Computed values

monoclinic LaFeSi<sub>2</sub> (space group C2/m, No. 12); PBEsol+DMFT; largest lasting magnetic moment of any d shell in the paramagnetic regime: 0.395 Bohr magnetons; largest instantaneous d-shell moment m<sub>inst</sub>: 1.728 Bohr magnetons; quasi-particle mass in units of the bare band mass: 1.357
tetragonal Mg<sub>2</sub>NbPd<sub>3</sub> (space group P4/mmm, No. 123); PBEsol+DMFT; largest lasting magnetic moment of any d shell in the paramagnetic regime: 0.166 Bohr magnetons; largest instantaneous d-shell moment m<sub>inst</sub>: 1.791 Bohr magnetons; quasi-particle mass in units of the bare band mass: 1.104